## Ba2Pb(AsO4)2 (R-3m)
r2SCAN results
principal component of the electric field gradient at the barium site: -10.8 ×10²¹ V/m²
η of the EFG at Ba: 0.00
unsigned quadrupole coupling constant (QCC) of Ba: 61.4 MHz
highest NQR transition frequency for Ba: 30.7 MHz
principal component of the electric field gradient at the lead site: -17.1 ×10²¹ V/m²
η of the EFG at Pb: 0.00